Calculated properties

6-atom Zn cluster on clean beta-phase Si3N4(0001), adsorbed without reacting with the surface; HSE06+D3(BJ)//r2SCAN+rVV10 (remark: the same calculation in r2SCAN+rVV10 missed its lab check; the surface is metastable, as it has a lower form; the flat form isn't level); E(heaped or upright) − E(flat-lying): 0.96 eV
cluster of 5 Re atoms on a single layer of 1T-PtSe2, adsorbed without reacting with the surface; GGA-PBEsol (remark: the same calculation in r2SCAN+rVV10 missed its lab check; rests on an intact structure that is metastable against reacting with the surface; the flat form isn't level); E(heaped or upright) − E(flat-lying): -1.99 eV
supported Bi_2 cluster on the θ-TaN(0001) surface with a complete NH layer in the next N positions, adsorbed without reacting with the surface; RPBE (remark: the same calculation in r2SCAN+rVV10 missed its lab check; an idealized termination); E(heaped or upright) − E(flat-lying): 0.02 eV
Nb_6 cluster adsorbed on Cu(100), adsorbed without reacting with the surface; GGA-PBEsol (remark: the same calculation in r2SCAN+rVV10 missed its lab check); E(heaped or upright) − E(flat-lying): 1.18 eV